Calculated properties

formula & space group & system & theory & average outward relaxation of the first-neighbor shell around the defect [Å] & max. displacement of host atoms [Å] \\
\hline
Al4CuRu & P4/mmm & neutral Ru-on-Al antisite (Ru_{Al}), 24-atom cell & GGA-PBEsol & -0.163 & 0.558 \\
Cs2O & R-3m & neutral Cs monovacancy (V_{Cs}), 36-atom cell & GGA-PBE & 0.386 & 0.419 \\
PbGeO3 & R3c & neutral Ge-on-Pb antisite, 30-atom cell & GGA-PBE & -0.019 & 0.210 \\
ordered MoS0.5Se0.5Te & P3m1 & neutral Te monovacancy (V_{Te}) (site 4 of 4), 36-atom cell & rev-vdW-DF2 & -0.075 & 0.080 \\
NaSbSeTe & R3m & neutral Sb-on-Na antisite (Sb_{Na}), 28-atom cell & GGA-PBEsol & -0.129 & 0.174 \\
Mo6LaS8 & R-3 & neutral La-on-Mo antisite (La_{Mo}), 30-atom cell & GGA-PBE & 0.099 & 0.828 \\
MoTaS3Te & P3m1 & neutral Te monovacancy (V_{Te}), 24-atom cell & r²SCAN+D3(BJ) & -0.055 & 0.067 \\
ordered Ta0.5Nb0.5C & P-6m2 & neutral C monovacancy (V_{C}) (next to 6 Nb), 32-atom cell & GGA-PBE & 0.076 & 0.081 \\
Cu3Pt & Pm-3m & neutral Cu vacancy, 32-atom cell & GGA-PBEsol & -0.025 & 0.035 \\
Al2ScN3 & P6_3mc & neutral N monovacancy (V_{N}) (next to 1 Al and 3 Sc), 48-atom cell & r²SCAN & -0.058 & 0.087 \\
SiGe5N8 & Pm & neutral N vacancy (site 3 of 8), 28-atom cell & GGA-PBEsol & -0.125 & 0.173 \\
CsAlMo2O8 & P-3m1 & neutral Al-on-Mo antisite, 36-atom cell & GGA-PBEsol & -0.034 & 0.147 \\
BiSb3Te6 & P1 & neutral Sb-on-Te antisite (site 4 of 6), 30-atom cell & PBE+D3(BJ) & -0.128 & 0.163 \\
SnNbS2 & P6_3/mmc & neutral Nb monovacancy (V_{Nb}), 32-atom cell & GGA-PBE & 0.001 & 0.122 \\
ordered GeS0.5Se1.5 & C2 & neutral Se monovacancy (V_{Se}) (site 2 of 2), 48-atom cell & r²SCAN & -0.365 & 0.594 \\
Mo3NbS8 & P-6m2 & neutral S monovacancy (V_{S}) (site 4 of 4), 36-atom cell & PBE+D3(BJ) & 0.056 & 0.060 \\
ordered In0.25Ga0.75As0.5Sb0.5 & Amm2 & neutral Sb-on-As antisite (Sb_{As}), 32-atom cell & GGA-PBE & 0.126 & 0.135 \\
InSc2YN4 & P2/m & neutral Sc-on-Y antisite (Sc_{Y}), 32-atom cell & GGA-PBEsol & -0.066 & 0.069 \\
MnMgS2 & Pm & neutral Mg monovacancy (V_{Mg}), 32-atom cell & GGA-PBE & 0.105 & 1.051 \\
HfTi4N5 & R-3m & neutral N vacancy (site 2 of 3), 40-atom cell & r²SCAN & 0.067 & 0.069 \\
ordered Hg0.5Zn0.5Te & P6_3mc & neutral Zn monovacancy (V_{Zn}), 32-atom cell & r²SCAN & -0.133 & 0.337 \\
1T-NbS2 & - & neutral Nb monovacancy (V_{Nb}), under +1% of biaxial strain in the (0001) plane, 27-atom cell & PBE+D3(BJ) & -0.026 & 0.119 \\
TmRbS2 & R-3m & neutral Tm monovacancy (V_{Tm}), 28-atom cell & GGA-PBEsol & 0.236 & 0.259 \\
W3MoSSe7 & P3m1 & neutral S-on-Se antisite (site 7 of 7), 36-atom cell & rev-vdW-DF2 & -0.038 & 0.040 \\